{"compound": "the reaction SiOC(CF3)(CHC(CF3)(O))* → hfac* + Si* on Rh(211)", "system": "hfac: hexafluoroacetylacetonate", "method": "RPBE//rev-vdW-DF2", "remark": "the barrier may be too low, as DFT didn't follow the whole path", "activation barrier from the adsorbed reactant [eV]": 1.46}
{"compound": "CH2C(CH2)NC(CH3)NC(CH2)CH2 adsorbed on Ni-terminated δ-Ni2Si(100) (axes b < a < c)", "method": "RPBE//rev-vdW-DF2", "remark": "the same calculation in rev-vdW-DF2 missed its lab check", "formation energy (against CH4(g), NH3(g) and H2(g)) [eV]": 10.96}
{"compound": "isolated K⁰–Lu⁰ atom pair", "system": "classical trajectories on the repulsive branch of the lowest potential curve found, K impinging on stationary Lu, laboratory impact energy", "method": "scalar-relativistic r2SCAN", "remark": "not checked against measurements", "nuclear stopping cross section (at 122 eV) [eV Å²]": 157, "nuclear stopping cross section (at 367 eV) [eV Å²]": 284, "nuclear stopping cross section (at 1223 eV) [eV Å²]": 506, "nuclear stopping cross section (at 3670 eV) [eV Å²]": 792}
{"compound": "NbAl3", "space_group": "I4/mmm, no. 139", "system": "H bound to the Nb vacancy", "method": "RPBE on rescaled r2SCAN geometries", "remark": "not checked against measurements", "log10 of the vacancies per host atom needed to trap half of the H (100 °C)": -4.3, "log10 of the vacancies per host atom needed to trap half of the H (400 °C)": -2.7, "log10 of the vacancies per host atom needed to trap half of the H (800 °C)": -2.0}
{"compound": "the reaction CH3OH* + I* → CH3O* + HI* on Mo(321)", "method": "r2SCAN+rVV10//rev-vdW-DF2", "remark": "not checked against measurements", "reaction energy (each species adsorbed separately) [eV]": 0.88}
{"compound": "monoclinic ZrO2(-111), hydroxylated (4.5 bridging OH per nm²)", "system": "reaction [C6H5N]H* + Hf(NMe2)4 → [C6H5N]Hf(NMe2)3* + HNMe2 (Hf(NMe2)4 = tetrakis(dimethylamido)hafnium) at a full inhibitor layer of aniline (bound by aniline + OH* → C6H6N* + H2O; 2.3 per nm²), less one molecule per cell,, at a gas pressure of 10 Pa, in a 1.33 nm² simulation cell", "method": "transition-state theory on ωB97M-V//r2SCAN+rVV10", "remark": "not checked against measurements; from a constrained structure, not a true saddle; the top may be a constrained point on the way into the layer; with estimated vibrations", "log10 of the rate constant of the reaction from the adsorbed state in s⁻¹ (250 °C)": 5.6}
{"compound": "gas-phase dissociation CF3CH=CHF → CF3 + CHF=CH", "system": "parent molecule: (E)-1,3,3,3-tetrafluoropropene", "method": "B2GP-PLYP-D3(BJ)//ωB97X-D3(BJ)", "remark": "not checked against measurements", "bond dissociation energy at 0 K [eV]": 4.70}
{"compound": "polar orthorhombic ZrO2 (space group 29) with cation-site Al at 6.25% and compensating O vacancies on 1.56% of the O sublattice", "system": "polar-phase (001) in-plane lattice, ε∥ = -1%, this phase in its lowest-energy epitaxial orientation, single quasirandom Zr30Al2O63 supercell", "method": "r2SCAN+rVV10", "volume per cation site [Å³]": 33.13, "mean in-plane stress (positive if tensile) [GPa]": -4.2}
{"compound": "the aqueous reaction H2O2 + Zn(OH)(OGa(OH)2(H2O))(H2O)2 → Ga(OH)2(OOH)(H2O) + Zn(OH)2(H2O)2", "system": "undissociated molecules at 1 mol/L in pure water, no explicit solvent", "method": "PBE0-D3(BJ)/SMD//B3LYP-D4", "remark": "checked against only a few measurements", "Gibbs energy of reaction at 25 °C [kJ/mol]": 82.7}
{"compound": "Ru(CH2C(CH)CH2)(CO)3 adsorbed on Ru(10-15)", "method": "r2SCAN+rVV10//rev-vdW-DF2", "remark": "the same calculation in rev-vdW-DF2 missed its lab check; some starts fell apart, so it may be short-lived", "formation energy (against Ru(s), CH4(g), H2O(g) and H2(g)) [eV]": 6.18}
{"compound": "β-Si3N4", "space_group": "P63/m, no. 176", "system": "Sb_N, charge -3, spin 1/2, on the N site with 3 Si at a mean 1.74 Å, about C1 symmetry, nucleus: N with 3 Si at 1.71 to 1.78 Å, 4.25 Å from the atom with the most spin", "method": "r2SCAN on HSE06 geometries", "remark": "this charge is never the stable one; in a test radical the isotropic part was over 25% off the all-electron value", "isotropic ¹⁴N hyperfine coupling a [MHz]": 15.5, "axial ¹⁴N hyperfine coupling b (A∥ = a + 2b) [MHz]": 1.92}
{"compound": "gas-phase reaction AsH2(OH) → AsH2 + OH", "method": "PBE0-D3(BJ)", "As-O distance to the leaving ligand in the reactant [Å]": 1.796, "total Wiberg-Mayer bond order to the leaving ligand": 0.85, "relaxed force constant of the bond that breaks [N/m]": 347, "Bader charge on the leaving ligand in the reactant [e]": -0.59, "electronic dissociation energy to unrelaxed fragments [kJ/mol]": 328}
{"compound": "regular germanium-germanium bond close to the Ge(001)/nitrided GeO2 interface", "system": "1.1 Å into the Ge from interface 2, total charge 0, reaction: among the atoms of Ge-Ge + HF, a step that breaks Ge-Ge and F-H and forms Ge-H, Ge-H and Ge-F", "method": "HSE06", "remark": "one path at one site in one model; a more direct path may be much lower; not checked against measurements", "energy of the transition state relative to the neutral site alone and HF in the gas [eV]": 2.08}
{"compound": "wet-chemical oxidation of the Ge-Ge bond in a GeH(GeH3)2-GeH3 cluster representing germanium by aqueous PAA (peracetic acid)", "system": "microsolvated by 3 additional waters, 1 mol/L etchant, concerted oxidation", "method": "LC-ωPBE-D3(BJ)/SMD//B3LYP-D4", "remark": "this method missed its lab check", "Gibbs energy of the reactant complex relative to the separated reactants (25 °C) [kJ/mol]": 19.1, "Gibbs energy of the transition state relative to the separated reactants (2 Ge-O bonds form, Ge-Ge breaks and O-O breaks, 25 °C) [kJ/mol]": 175.9, "Gibbs energy of the product complex relative to the separated reactants (25 °C) [kJ/mol]": -325.2}
{"compound": "CH2 adsorbed on the N termination of epsilon-TaN(10-11)", "method": "r2SCAN+rVV10//rev-vdW-DF2", "remark": "the same calculation in rev-vdW-DF2 missed its lab check", "formation energy (against CH4(g) and H2(g)) [eV]": 0.02}
{"compound": "SiMe2Cl2 adsorbed on α-cristobalite SiO2(101) with 4.9 single silanols per nm²", "system": "adsorbed as the whole molecule, 0.61 per square nanometre", "method": "r2SCAN+rVV10", "deformation energy of the surface [eV]": 0.15, "deformation energy of the adsorbate [eV]": 0.03, "interaction energy of the deformed adsorbate and surface [eV]": -0.71, "nonlocal dispersion term of the adsorption energy [eV]": -0.28}